Calculated properties

[PBE+D3] InGa3Se4 (Cm): electron band mass = 0.09 mₑ